Crystal  Space group  Case  Functional  Remark  Result
BaSn2Te3  Pmc21  (110) surface, 12.3 Å film  HSE06  -  average nearest-neighbor distance 3.002 Å; z$_{max}$ − z$_{min}$ of the slab's atomic positions 11.70 Å; minimum interatomic distance 2.838 Å
perovskite CaFeO$_3$  Pnma, No. 62  (1 0 0)-oriented surface, t$_{film}$ = 7.9 Å  r²SCAN  -  average nearest-neighbor distance 1.927 Å; z$_{max}$ − z$_{min}$ of the slab's atomic positions 7.246 Å; minimum interatomic distance 1.709 Å
CoPt4Pd  P4/mmm  (110) surface, 5.8 Å film  r²SCAN  -  average nearest-neighbor distance 2.652 Å; z$_{max}$ − z$_{min}$ of the slab's atomic positions 4.022 Å; minimum interatomic distance 2.549 Å
FrLuS$_2$  -  (11-20) film, thickness ≈ 8 Å, indices referred to the ordered cell, Rb substituted for the outermost Fr  PBEsol  -  average nearest-neighbor distance 2.779 Å; vertical distance between the top and bottom atoms 6.483 Å; distance from a substituted site to the nearest host atom in the film 3.599 Å
Zr$_3$W$_3$N$_4$  C2, No. 5  (1 0 0)-oriented surface, t$_{film}$ = 3.9 Å  r²SCAN  -  average nearest-neighbor distance 2.055 Å; z$_{max}$ − z$_{min}$ of the slab's atomic positions 2.678 Å; minimum interatomic distance 1.986 Å
TiMn2Al  Fm-3m  (110) surface, 10.4 Å film  r²SCAN  doubtful  average nearest-neighbor distance 2.587 Å; z$_{max}$ − z$_{min}$ of the slab's atomic positions 8.714 Å; minimum interatomic distance 2.577 Å
MgYScAl  F$\bar{4}$3m, No. 216  (1 1 0)-oriented surface, t$_{film}$ = 7.5 Å  r²SCAN  -  average nearest-neighbor distance 3.039 Å; z$_{max}$ − z$_{min}$ of the slab's atomic positions 5.639 Å; minimum interatomic distance 2.995 Å
cubic Cs$_2$HfBr$_6$  -  (1 1 1)-oriented surface, t$_{film}$ = 12.4 Å  HSE06  -  average nearest-neighbor distance 2.888 Å; z$_{max}$ − z$_{min}$ of the slab's atomic positions 9.463 Å; minimum interatomic distance 2.604 Å
ZrInAl2  I-4m2  (100) surface, 4.0 Å film  r²SCAN  -  average nearest-neighbor distance 2.739 Å; z$_{max}$ − z$_{min}$ of the slab's atomic positions 2.897 Å; minimum interatomic distance 2.661 Å
Sm$_2$Fe$_2$O$_3$Se$_2$  I4/mmm, No. 139  (1 0 0)-oriented surface, t$_{film}$ = 3.9 Å  PBEsol  -  average nearest-neighbor distance 2.196 Å; z$_{max}$ − z$_{min}$ of the slab's atomic positions 4.164 Å; minimum interatomic distance 1.992 Å
Ta$_4$NbC$_5$  I4/m, No. 87  (0 0 1)-oriented surface, t$_{film}$ = 8.9 Å  r²SCAN  -  average nearest-neighbor distance 2.129 Å; z$_{max}$ − z$_{min}$ of the slab's atomic positions 6.828 Å; minimum interatomic distance 2.036 Å
Ti$_6$AuGa$_5$  Immm, No. 71  (0 0 1)-oriented surface, t$_{film}$ = 5.9 Å  r²SCAN  -  average nearest-neighbor distance 2.742 Å; z$_{max}$ − z$_{min}$ of the slab's atomic positions 4.144 Å; minimum interatomic distance 2.728 Å
Zr$_3$Ta$_2$AlC$_2$  P3m1, No. 156  (11$\bar{2}$0)-oriented surface, t$_{film}$ = 4.7 Å  r²SCAN  -  average nearest-neighbor distance 2.314 Å; z$_{max}$ − z$_{min}$ of the slab's atomic positions 3.285 Å; minimum interatomic distance 2.092 Å
Au$_3$AgIn$_5$  I$\bar{4}$m2, No. 119  (1 0 0)-oriented surface, t$_{film}$ = 4.6 Å  r²SCAN  -  average nearest-neighbor distance 2.777 Å; z$_{max}$ − z$_{min}$ of the slab's atomic positions 3.340 Å; minimum interatomic distance 2.742 Å
FeSbSe  P2$_1$/c, No. 14  (0 1 0)-oriented surface, t$_{film}$ = 12.1 Å  r²SCAN  -  average nearest-neighbor distance 2.370 Å; z$_{max}$ − z$_{min}$ of the slab's atomic positions 10.97 Å; minimum interatomic distance 2.258 Å
NbV$_2$Ga$_2$  C2/m, No. 12  (0 0 1)-oriented surface, t$_{film}$ = 9.7 Å  r²SCAN  -  average nearest-neighbor distance 2.622 Å; z$_{max}$ − z$_{min}$ of the slab's atomic positions 8.515 Å; minimum interatomic distance 2.600 Å
Sc$_5$Si$_3$  I4/mcm, No. 140  (1 0 1)-oriented surface, t$_{film}$ = 4.8 Å  r²SCAN  -  average nearest-neighbor distance 2.680 Å; z$_{max}$ − z$_{min}$ of the slab's atomic positions 3.616 Å; minimum interatomic distance 2.531 Å
VSnO$_4$  I4$_1$md, No. 109  (1 0 0)-oriented surface, t$_{film}$ = 9.8 Å  r²SCAN  -  average nearest-neighbor distance 1.892 Å; z$_{max}$ − z$_{min}$ of the slab's atomic positions 9.204 Å; minimum interatomic distance 1.670 Å
CaTiSb$_2$  R3m, No. 160  (11$\bar{2}$0)-oriented surface, t$_{film}$ = 6.0 Å  r²SCAN  -  average nearest-neighbor distance 2.796 Å; z$_{max}$ − z$_{min}$ of the slab's atomic positions 4.771 Å; minimum interatomic distance 2.658 Å
DyNi2Ge2  I4/mmm  (100) slab, 8.1 Å thick  PBEsol  -  average nearest-neighbor distance 2.424 Å; z$_{max}$ − z$_{min}$ of the slab's atomic positions 6.565 Å; minimum interatomic distance 2.291 Å
CaNi$_4$Si$_2$  P4$_2$/mnm, No. 136  (0 0 1)-oriented surface, t$_{film}$ = 9.0 Å  r²SCAN  -  average nearest-neighbor distance 2.357 Å; z$_{max}$ − z$_{min}$ of the slab's atomic positions 7.891 Å; minimum interatomic distance 2.232 Å
CaRhSn$_2$  Cmcm, No. 63  (0 0 1)-oriented surface, t$_{film}$ = 11.2 Å  r²SCAN  -  average nearest-neighbor distance 2.746 Å; z$_{max}$ − z$_{min}$ of the slab's atomic positions 10.37 Å; minimum interatomic distance 2.640 Å
BaScZn$_2$  P4/mmm, No. 123  (1 1 0)-oriented surface, t$_{film}$ = 7.5 Å  r²SCAN  -  average nearest-neighbor distance 2.940 Å; z$_{max}$ − z$_{min}$ of the slab's atomic positions 6.360 Å; minimum interatomic distance 2.687 Å
U$_2$RuC$_2$  I4/mmm, No. 139  (0 0 1)-oriented surface, t$_{film}$ = 6.2 Å  PBEsol  -  average nearest-neighbor distance 2.257 Å; z$_{max}$ − z$_{min}$ of the slab's atomic positions 4.291 Å; minimum interatomic distance 2.145 Å